First-principles data

| Compound | Case | Method | Remark | C_Q(⁷¹Ga) [MHz] |
|---|---|---|---|---|
| amorphous InGaZnO4 | Ga atom (bonded to 4 O at 1.84 to 1.88 Å), defect-free, quenched sample 3 | LAK on r²SCAN geometries | such values missed their lab check; a learned potential made the glass | -14.8 |